DFT results

Crystal	Space group	System	Theory	Remark	Result
Nb₂W₃Mo₄ intermetallic	P3̄m1	+1% (0001) biaxial strain	PET-MAD-S 1.6 (machine-learned potential)	-	lowest zone-centre optic mode frequency (negative when imaginary) 99.97 cm-1
YCuSnSe2S	Cc	+2.4% biaxial strain in the (100) plane, other dimensions held	PBEsol	-	lowest zone-centre optic mode frequency (negative when imaginary) 39.90 cm-1
PtCoO2	R-3m	-1.5% biaxial strain in the (10-10) plane	PET-OMat-S (machine-learned potential)	-	lowest zone-centre optic mode frequency (negative when imaginary) 157.6 cm-1
CoMn₃Ni₄ intermetallic	P4/mmm	uniaxial strain ε = +1.6% along [110]	MEAM (force field)	not the ground state	lowest zone-centre optic mode frequency (negative when imaginary) 65.95 cm-1
LiCu2SbS4	I-42m	-	PBEsol	-	lowest zone-centre optic mode frequency (negative when imaginary) 69.64 cm-1
Nb₅Fe intermetallic	Cmmm	in the unit cell of V₅Fe	HSE06	-	lowest zone-centre optic mode frequency (negative when imaginary) 223.3 cm-1
CrB-type CaSi	Cmcm	-2% uniaxial strain along [100]	HSE06	-	lowest zone-centre optic mode frequency (negative when imaginary) 150.7 cm-1
tellurobismuthite (bismuth telluride)	-	uniaxial strain ε = -3% along [112̄0]	GFN1-xTB (tight binding)	-	lowest zone-centre optic mode frequency (negative when imaginary) 44.44 cm-1
MgLu₃Y₂ intermetallic	P4/mmm	in the unit cell of MgLa₃Y₂	PBEsol	-	lowest zone-centre optic mode frequency (negative when imaginary) 41.81 cm-1
GaAl₂Sb₃ (gallium aluminum antimonide)	P3m1	under 4 GPa	r2SCAN	-	lowest zone-centre optic mode frequency (negative when imaginary) 38.13 cm-1; average lattice thermal conductivity at 300 K 39.89 W/m-K; in-plane (⊥ c) lattice thermal conductivity at 300 K 41.09 W/m-K; lattice thermal conductivity κ_L along c at 300 K 37.51 W/m-K; average lattice thermal conductivity of the isotopically pure crystal at 300 K 40.84 W/m-K
YGa₂AlN₄ (yttrium gallium aluminum nitride)	I4̄	-	r2SCAN	-	lowest zone-centre optic mode frequency (negative when imaginary) 191.2 cm-1; average electronic part of the relative permittivity 5.680; directionally averaged long-wavelength refractive index 2.383; linear birefringence (e-ray index minus o-ray index) 0.022
FePt₂Ni intermetallic	P4/mmm	+1% (001) biaxial strain	EAM (force field)	-	lowest zone-centre optic mode frequency (negative when imaginary) 101.8 cm-1
Al₄NP₃	Amm2	-	MACE-MPA-0 (machine-learned potential)	-	lowest zone-centre optic mode frequency (negative when imaginary) 111.0 cm-1
Ga₈TeSe₇	P3m1	[112̄0] axis strained by +1.5%, remaining dimensions unchanged	r2SCAN+D3(BJ)	-	lowest zone-centre optic mode frequency (negative when imaginary) 11.18 cm-1
Cs₂Cu₂Cl₂IBr	Amm2	-	PBEsol	-	lowest zone-centre optic mode frequency (negative when imaginary) 37.02 cm-1
TiSi₃C₄	P4̄m2	-	PBEsol	-	lowest zone-centre optic mode frequency (negative when imaginary) 175.3 cm-1